Calculated properties

gas-phase SH⁺ formation via e⁻ + MoF5(SH) → MoF5 + SH⁺ + 2e⁻ was studied in ωB97M-V//ωB97X-D3(BJ) (remark: not checked against measurements), where its reaction threshold energy from thermochemistry at 0 K equals 11.41 eV.